Calculated properties

| Compound | Case | Functional | Remark | Result |
|---|---|---|---|---|
| O-site N in amorphous Ga-Zn mixed oxide ([Ga]:[Zn] = 1:5) | O site, d(O–Ga) = 1.82, 1.84 Å and d(O–Zn) = 1.98 Å in the pristine structure, E$_{F}$ = E$_{CBM}$, chemical potentials from ½N$_{2}$ and ½O$_{2}$ | r²SCAN | a learned potential made the glass; not checked against measurements, and a related check on crystals missed; a single hole may be bound too weakly; one site in one model | formation energy (charge 0) 4.62 eV |
| atomic O adsorbed on Mo(110) precovered with 8.9 C per nm² | 1.12 nm² cell | r2SCAN+rVV10//rev-vdW-DF2 | the same calculation in rev-vdW-DF2 missed its lab check on clean surfaces; the surface itself rearranges; the layer has a lower arrangement that the search missed; may include a further rebuilding of the surface | formation energy (against H2O(g) and H2(g)) -2.21 eV; change in adsorption energy from the clean surface (positive if weaker) -0.29 eV |